Computed values

Formula	System	Functional	Remark	Result
surface reaction CHCHCHCCCHO_ads → CCHCHCCCHO_ads + H_ads on single-crystal Rh(211)	-	r2SCAN+rVV10//rev-vdW-DF2	not checked against measurements; the slab's lower magnetic state isn't used	reaction energy (each species adsorbed separately) -0.49 eV
O vacancy–N complex near the amorphous Al2O3/bixbyite In2O3(001) interface	in the amorphous Al2O3, 1.2 Å away from interface 1	TASK	one site in one model; shallow levels aren't counted	stable charge with the Fermi level at the VBM of bixbyite In2O3 3 e; stable charge with the Fermi level at the CBM of bixbyite In2O3 -1 e